{"compound": "VSn2Se6", "space_group": "P-3m1, trigonal", "method": "rev-vdW-DF2", "cell volume per atom [Å3/atom]": 24}
{"compound": "RuNiGeSi", "space_group": "Pm, monoclinic", "method": "MACE-MPA-0 (machine-learned potential)", "cell volume per atom [Å3/atom]": 14}